Simulation summary

According to r2SCAN+rVV10, a single Co adatom on Cu(100) with Ni in a quarter of its top layer (remark: the added element's arrangement is assumed) has a nearest-neighbor Cu distance at the saddle point of the minimum-barrier hop of 2.29 Å, a Δz from the clean surface's topmost atom, at the saddle point of the hop with the lowest activation energy of 1.78 Å, a Bader charge at the saddle point of the lowest-barrier hop of 0.19 e and an adatom local spin magnetic moment, magnitude, by Hirshfeld analysis at the saddle of the minimum-barrier hop of 2.16 Bohr magnetons.